Computed values

Compound  Space group  Case  Method  Remark  Result
Ca₃AlN₃  No. 14  (100) slab, top layer Ca, then Ca and N  DFT-r2SCAN  -  occupied surface-state level above the bulk VBM 0.12 eV; depth of empty surface states below the conduction band minimum 2.04 eV; mean tensile surface stress (τ_11 + τ_22)/2 0.6 N/m
Zr₂Ni₂In  No. 127  (201) slab, top layer Ni, then Zr  DFT-r2SCAN  -  vertical relaxation of surface nickel (negative towards the centre of the slab) -0.27 Å
K2GeSe3  P-1  Al on Ge's site, in the growth that favours it most  r2SCAN+rVV10 with HSE06 band edges  further charges may be stable  formation energy at the VBM for charge state +1 0.71 eV; formation energy at the VBM for charge state 0 0.54 eV; formation energy at the VBM for charge state -1 1.76 eV
CuIrF₆  No. 2  (010) slab, top layer F, then 2 F  DFT-r2SCAN  -  atom-projected moment m of the Cu atoms closest to the surface 0.69 Bohr magnetons; atom-projected moment m of the Ir atoms closest to the surface 0.54 Bohr magnetons